Computed values

amorphous In-Ga-Zn oxide (In:Ga:Zn = 1:2:1), O atom (bonded to 1 In, 1 Ga and 2 Zn at 1.88 to 2.48 Å), defect-free, quenched sample 6 by LAK on r2SCAN geometries (remark: such values missed their lab check; a learned potential made the glass; the sign means little, as η is near 1) => ¹⁷O quadrupolar coupling constant C_Q 1.71 MHz
amorphous multicomponent oxide with In, Ga and Zn cations in a mole ratio of 1:3:2, O atom (bonded to 2 Ga and 1 Zn; 3.87 Å from the defect) at an O vacancy (charge 0; the missing O was bonded to 2 Ga and 1 Zn; nearest metals Ga at 1.5 Å, Ga at 1.6 Å, Zn at 1.9 Å, Ga at 3.5 Å and Zn at 3.5 Å) by LAK on r2SCAN geometries (remark: such values missed their lab check; a learned potential made the glass) => ¹⁷O quadrupolar coupling constant C_Q 5.38 MHz